PET-OMat-S (machine-learned potential) gives orthorhombic Ta5Al in Cmmm, orthorhombic a formation energy of -0.1 eV/atom. LDA gives tetragonal MoNbCu3Al3 in P4mm, tetragonal a calculated band gap of 0.0 eV. MS-PBEl gives tetragonal ScNaF4 in P4/mmm, tetragonal a formation energy of -3.5 eV/atom. r2SCAN gives tetragonal FePt2Cd in P4/mmm, tetragonal a formation energy of -0.4 eV/atom. HSE06 gives orthorhombic SbPSe in Immm, orthorhombic a formation energy of 0.3 eV/atom. HSE06+D3(BJ) gives AsS2 in C2/m (remark: without LO-TO splitting) a highest zone-center phonon of 516 cm-1. HSE06 predicts that monoclinic Cd6Te5Se in Cm, monoclinic (+2.25% (010) biaxial strain, out-of-plane dimension fixed) has a calculated smallest direct gap of 1.166 eV, an energy relative to the unstrained cell of 9.572 meV/atom and a mean in-plane stress, positive in tension of 1.901 GPa. optB88-vdW gives Ba4AsP11 in P1 a calculated smallest direct gap of 1.453 eV. LDA gives KZnAs in P-6m2 a calculated band gap of 0.4 eV. PBEsol gives monoclinic CdZn3Hg2S5Se in Cm, monoclinic ((001) biaxial strain, ε = +2.4%) an energy relative to the unstrained cell of 8.869 meV/atom and a mean in-plane stress, positive in tension of 2.608 GPa. HSE06 predicts that monoclinic Cu2CdGeSSe3 in Cm, monoclinic (under an applied pressure of 3 GPa) has a volume of 22 Å³/atom. BEEF-vdW predicts that Sn3STe2 in Cm (remark: doubtful) has an electron effective mass of 0.17 m_e.